Calculated properties

DD-RSH-CAM run on 3R-MoS2 (R3m), Pb on Mo's site finished: nearest-neighbor Pb-S distance (charge state 0) = 2.60 Å, Pb off-site displacement, q = 0 = 0.05 Å, nearest-neighbor Pb-S distance (charge state -1) = 2.60 Å, Pb off-site displacement, q = -1 = 0.05 Å, nearest-neighbor Pb-S distance (charge state -2) = 2.60 Å, Pb off-site displacement, q = -2 = 0.02 Å